Simulation summary

| Formula | Symmetry | Method | Interband ε$_{2}$ averaged over 800–2500 nm |
|---|---|---|---|
| Ca5Si4 | C2/m | DFT (r2SCAN) | 9.1 |
| tetragonal Mn$_{2}$FeNi | No. 119 | DFT (r2SCAN) | 29 |